Calculated properties

SnSiO4 (space group P2, monoclinic), ε_biax = +0.8% in the (100) plane by GGA-PBE => elastic strain energy 0.154 meV per atom, average in-plane normal stress (+ tensile, − compressive) 0.454 GPa
PbCd2SSe2 (space group P-3m1, trigonal), ε_biax = +3.6% in the (0001) plane by AM05 => elastic strain energy 16.45 meV per atom, average in-plane normal stress (+ tensile, − compressive) 3.123 GPa
Ge2SiN4 (space group P21/m, monoclinic), ε_biax = +1.5% in the (001) plane by GGA-PBE (remark: doubtful) => elastic strain energy 5.935 meV per atom
cubic LaAlO3 (space group Pm-3m), +2% biaxial strain in the (111) plane, other dimensions held by r²SCAN => elastic strain energy 13.83 meV per atom, average in-plane normal stress (+ tensile, − compressive) 9.734 GPa
Ge2As2Te5 (space group P-3m1, trigonal), ε_biax = -2% in the (0001) plane by rev-vdW-DF2 => elastic strain energy 6.344 meV per atom, average in-plane normal stress (+ tensile, − compressive) -1.850 GPa
CdSeO3 (space group Pnma), +2.4% biaxial strain in the (010) plane by GGA-PBE => elastic strain energy 5.052 meV per atom, average in-plane normal stress (+ tensile, − compressive) 2.271 GPa
GaAlAs2 (space group P3m1), +3.6% biaxial strain in the (0001) plane, other dimensions held by GFN1-xTB (tight binding) => elastic strain energy 23.90 meV per atom, average in-plane normal stress (+ tensile, − compressive) 4.216 GPa
HgZnPI (space group Pmm2, orthorhombic), ε_biax = +2% in the (001) plane by PET-OMAD-S (machine-learned potential) => elastic strain energy 4.892 meV per atom, average in-plane normal stress (+ tensile, − compressive) 1.384 GPa